Simulation summary

Calculations on tetragonal BeFPSr (P4/nmm) with r²SCAN yield a 3p-projected electron count per P site in the occupied bands of 4.1, a DOS-weighted average of E − E_VBM over occupied P 3p states of -2.38 eV, a 2p-projected electron count per F site in the occupied bands of 5.8 and a DOS-weighted average of E − E_VBM over occupied F 2p states of -5.64 eV.

Calculations on monoclinic C2CsLaO6 (C2/c) with r²SCAN yield a 5p-projected electron count per Cs site in the occupied bands of 6.0, a DOS-weighted average of E − E_VBM over occupied Cs 5p states of -6.13 eV, a 5d-projected electron count per La site in the occupied bands of 1.1, a DOS-weighted average of E − E_VBM over occupied La 5d states of -3.78 eV, a 4f-projected electron count per La site in the occupied bands of 0.2 and a DOS-weighted average of E − E_VBM over occupied La 4f states of -2.20 eV.

Calculations on triclinic Ag3Ga2Sn2 (P-1) with r²SCAN yield a 4d-projected electron count per Ag site in the occupied bands of 9.8, a silver 4d band centre (filled states only, Fermi level at zero) of -5.13 eV, a 4s-projected electron count per Ga site in the occupied bands of 1.3, a gallium 4s band centre (filled states only, Fermi level at zero) of -6.23 eV, a 4p-projected electron count per Ga site in the occupied bands of 2.2 and a gallium 4p band centre (filled states only, Fermi level at zero) of -3.74 eV.

Calculations on monoclinic F6Ge2Sn (C2/c) with r²SCAN+rVV10 yield a 4p-projected electron count per Ge site in the occupied bands of 1.0, a DOS-weighted average of E − E_VBM over occupied Ge 4p states of -3.42 eV, a 2p-projected electron count per F site in the occupied bands of 5.6 and a DOS-weighted average of E − E_VBM over occupied F 2p states of -4.26 eV.

Calculations on CaAg2Ga5 (Immm) with r²SCAN yield a 4d-projected electron count per Ag site in the occupied bands of 9.7, a silver 4d band centre (filled states only, Fermi level at zero) of -5.58 eV, a 4s-projected electron count per Ga site in the occupied bands of 1.2, a gallium 4s band centre (filled states only, Fermi level at zero) of -6.16 eV, a 4p-projected electron count per Ga site in the occupied bands of 2.2 and a gallium 4p band centre (filled states only, Fermi level at zero) of -3.66 eV.

Calculations on EuMgNiH4 (P213) with r²SCAN yield a 5d-projected electron count per Eu site in the occupied bands of 1.6, a DOS-weighted average of E − E_VBM over occupied Eu 5d states of -4.18 eV, a 4f-projected electron count per Eu site in the occupied bands of 6.9, a DOS-weighted average of E − E_VBM over occupied Eu 4f states of -0.14 eV, a 3d-projected electron count per Ni site in the occupied bands of 9.1 and a DOS-weighted average of E − E_VBM over occupied Ni 3d states of -2.33 eV.

Calculations on monoclinic CrF4Mn (P2_1/c) with r²SCAN+U yield a 3d-projected electron count per Mn site in the occupied bands of 5.1, a DOS-weighted average of E − E_VBM over occupied Mn 3d states of -3.52 eV, a 3d-projected electron count per Cr site in the occupied bands of 4.3, a DOS-weighted average of E − E_VBM over occupied Cr 3d states of -1.55 eV, a 2p-projected electron count per F site in the occupied bands of 5.7 and a DOS-weighted average of E − E_VBM over occupied F 2p states of -6.27 eV.

With r²SCAN, we obtain for trigonal AcK3O9U2 (P-3m1) a 3p-projected electron count per K site in the occupied bands of 6.0, a DOS-weighted average of E − E_VBM over occupied K 3p states of -12.43 eV, a 6d-projected electron count per Ac site in the occupied bands of 1.1, a DOS-weighted average of E − E_VBM over occupied Ac 6d states of -2.34 eV, a 5f-projected electron count per Ac site in the occupied bands of 0.5 and a DOS-weighted average of E − E_VBM over occupied Ac 5f states of -1.71 eV.

Calculations on Er3Ir4Ge13 (Pm-3n) with r²SCAN yield a 5d-projected electron count per Er site in the occupied bands of 2.2, an erbium 5d band centre (filled states only, Fermi level at zero) of -3.78 eV, a 5d-projected electron count per Ir site in the occupied bands of 8.0, an iridium 5d band centre (filled states only, Fermi level at zero) of -3.78 eV, a 4s-projected electron count per Ge site in the occupied bands of 1.5 and a germanium 4s band centre (filled states only, Fermi level at zero) of -8.74 eV.

Calculations on monoclinic Cl6CsInMn2 (C2/c) with r²SCAN+U+rVV10 yield a 5p-projected electron count per In site in the occupied bands of 0.9, a 3p-projected electron count per Cl site in the occupied bands of 5.6 and a DOS-weighted average of E − E_VBM over occupied Cl 3p states of -3.01 eV.

Calculations on tetragonal AuLaSi3 (I4mm) with r²SCAN yield a 3p-projected electron count per Si site in the occupied bands of 2.8 and a silicon 3p band centre (filled states only, Fermi level at zero) of -4.33 eV.

With r²SCAN, we obtain for tetragonal In4PdRh2 (I4/mmm) a 5p-projected electron count per In site in the occupied bands of 2.0 and an indium 5p band centre (filled states only, Fermi level at zero) of -3.86 eV.

With r²SCAN, we obtain for monoclinic Ag3In2Zn (C2/c) a 5p-projected electron count per In site in the occupied bands of 2.6 and an indium 5p band centre (filled states only, Fermi level at zero) of -3.34 eV.

With r²SCAN, we obtain for orthorhombic Ga4PdRu3 (Pmmm) a 4p-projected electron count per Ga site in the occupied bands of 2.0 and a gallium 4p band centre (filled states only, Fermi level at zero) of -4.15 eV.

Calculations on monoclinic C7H9FO2 (C2/c) with r²SCAN+rVV10 yield a 2p-projected electron count per F site in the occupied bands of 5.2 and a DOS-weighted average of E − E_VBM over occupied F 2p states of -5.04 eV.

Calculations on trigonal Co3SnTi2 (P-3m1) with r²SCAN yield a 3d-projected electron count per Ti site in the occupied bands of 3.0, a titanium 3d band centre (filled states only, Fermi level at zero) of -2.35 eV, a 3d-projected electron count per Co site in the occupied bands of 7.9, a cobalt 3d band centre (filled states only, Fermi level at zero) of -2.41 eV, a 5s-projected electron count per Sn site in the occupied bands of 1.4 and a tin 5s band centre (filled states only, Fermi level at zero) of -8.99 eV.

With r²SCAN+rVV10, we obtain for monoclinic Cl7RuTl3 (Cm) a 6s-projected electron count per Tl site in the occupied bands of 1.9, a DOS-weighted average of E − E_VBM over occupied Tl 6s states of -3.66 eV, a 6p-projected electron count per Tl site in the occupied bands of 0.8, a 4d-projected electron count per Ru site in the occupied bands of 6.3, a DOS-weighted average of E − E_VBM over occupied Ru 4d states of -3.21 eV and a 3p-projected electron count per Cl site in the occupied bands of 5.3.

With r²SCAN, we obtain for tetragonal La2Rh4Sn3Y (P-4m2) a 5d-projected electron count per La site in the occupied bands of 2.0, a lanthanum 5d band centre (filled states only, Fermi level at zero) of -2.21 eV, a 4f-projected electron count per La site in the occupied bands of 0.2, a lanthanum 4f band centre (filled states only, Fermi level at zero) of -1.69 eV, a 4d-projected electron count per Y site in the occupied bands of 2.1 and an yttrium 4d band centre (filled states only, Fermi level at zero) of -2.34 eV.

Calculations on Pb2CuO2Cl2 (I4/mmm) with r²SCAN+U+rVV10 yield a 6s-projected electron count per Pb site in the occupied bands of 1.9, a DOS-weighted average of E − E_VBM over occupied Pb 6s states of -5.77 eV, a 6p-projected electron count per Pb site in the occupied bands of 1.0, a DOS-weighted average of E − E_VBM over occupied Pb 6p states of -3.05 eV, a 3d-projected electron count per Cu site in the occupied bands of 9.2 and a DOS-weighted average of E − E_VBM over occupied Cu 3d states of -3.44 eV.

Calculations on tetragonal MgScTiZr (P4mm) with r²SCAN yield a 3d-projected electron count per Sc site in the occupied bands of 2.0, a scandium 3d band centre (filled states only, Fermi level at zero) of -0.99 eV, a 4d-projected electron count per Zr site in the occupied bands of 3.4, a zirconium 4d band centre (filled states only, Fermi level at zero) of -1.39 eV, a 3d-projected electron count per Ti site in the occupied bands of 2.8 and a titanium 3d band centre (filled states only, Fermi level at zero) of -1.14 eV.

With r²SCAN, we obtain for orthorhombic GaPdZr2 (Amm2) a 4p-projected electron count per Ga site in the occupied bands of 2.5 and a gallium 4p band centre (filled states only, Fermi level at zero) of -2.42 eV.

Calculations on triclinic C10H17N3O6 (P-1) with r²SCAN+rVV10 yield a 2p-projected electron count per C site in the occupied bands of 2.8, a DOS-weighted average of E − E_VBM over occupied C 2p states of -5.67 eV, a 1s-projected electron count per H site in the occupied bands of 0.6, a DOS-weighted average of E − E_VBM over occupied H 1s states of -6.02 eV, a 2p-projected electron count per O site in the occupied bands of 4.6 and a DOS-weighted average of E − E_VBM over occupied O 2p states of -3.97 eV.

Calculations on Ti2Ni3In2 (R-3m) with r²SCAN yield a 5p-projected electron count per In site in the occupied bands of 2.5 and an indium 5p band centre (filled states only, Fermi level at zero) of -3.59 eV.

With r²SCAN, we obtain for monoclinic Cr3MnZr2 (C2/m) a 4d-projected electron count per Zr site in the occupied bands of 3.1, a zirconium 4d band centre (filled states only, Fermi level at zero) of -1.70 eV, a 3d-projected electron count per Cr site in the occupied bands of 5.0, a chromium 3d band centre (filled states only, Fermi level at zero) of -1.93 eV, a 3d-projected electron count per Mn site in the occupied bands of 5.6 and a manganese 3d band centre (filled states only, Fermi level at zero) of -2.65 eV.

Calculations on cubic GaPdScZn (F-43m) with r²SCAN yield a 4s-projected electron count per Ga site in the occupied bands of 1.3, a gallium 4s band centre (filled states only, Fermi level at zero) of -6.93 eV, a 4p-projected electron count per Ga site in the occupied bands of 2.7 and a gallium 4p band centre (filled states only, Fermi level at zero) of -3.17 eV.

Calculations on monoclinic Br2I4Tl2Zr (C2/m) with r²SCAN+rVV10 yield a 4p-projected electron count per Br site in the occupied bands of 5.3 and a DOS-weighted average of E − E_VBM over occupied Br 4p states of -2.07 eV.

With r²SCAN, we obtain for tetragonal AlLa2Ni4Sn3 (P-4m2) a 5d-projected electron count per La site in the occupied bands of 2.2, a lanthanum 5d band centre (filled states only, Fermi level at zero) of -2.33 eV, a 4f-projected electron count per La site in the occupied bands of 0.2, a lanthanum 4f band centre (filled states only, Fermi level at zero) of -1.60 eV, a 3d-projected electron count per Ni site in the occupied bands of 8.9 and a nickel 3d band centre (filled states only, Fermi level at zero) of -1.70 eV.

Calculations on monoclinic Fe2Sb2TaV (Pm) with r²SCAN yield a 5d-projected electron count per Ta site in the occupied bands of 4.1, a DOS-weighted average of E − E_VBM over occupied Ta 5d states of -2.53 eV, a 3d-projected electron count per V site in the occupied bands of 3.9, a DOS-weighted average of E − E_VBM over occupied V 3d states of -1.83 eV, a 3d-projected electron count per Fe site in the occupied bands of 7.1 and a DOS-weighted average of E − E_VBM over occupied Fe 3d states of -1.72 eV.

Calculations on tetragonal B2Co5GaNb2 (P4/mbm) with r²SCAN yield a 4d-projected electron count per Nb site in the occupied bands of 4.2, a niobium 4d band centre (filled states only, Fermi level at zero) of -3.02 eV, a 3d-projected electron count per Co site in the occupied bands of 7.8, a cobalt 3d band centre (filled states only, Fermi level at zero) of -2.41 eV, a 4s-projected electron count per Ga site in the occupied bands of 1.1 and a gallium 4s band centre (filled states only, Fermi level at zero) of -7.63 eV.

Calculations on Y2CuSn3 (Fmmm) with r²SCAN yield a 4d-projected electron count per Y site in the occupied bands of 2.2, an yttrium 4d band centre (filled states only, Fermi level at zero) of -2.20 eV, a 3d-projected electron count per Cu site in the occupied bands of 9.7, a copper 3d band centre (filled states only, Fermi level at zero) of -3.59 eV, a 5s-projected electron count per Sn site in the occupied bands of 1.3 and a tin 5s band centre (filled states only, Fermi level at zero) of -8.35 eV.

Calculations on tetragonal AgNaPo (P4/nmm) with r²SCAN+rVV10 yield a 4d-projected electron count per Ag site in the occupied bands of 9.9, a DOS-weighted average of E − E_VBM over occupied Ag 4d states of -4.36 eV, a 6p-projected electron count per Po site in the occupied bands of 5.0 and a DOS-weighted average of E − E_VBM over occupied Po 6p states of -2.38 eV.

With r²SCAN+rVV10, we obtain for Sb3Te (R-3m) a 5p-projected electron count per Te site in the occupied bands of 4.1 and a tellurium 5p band centre (filled states only, Fermi level at zero) of -3.47 eV.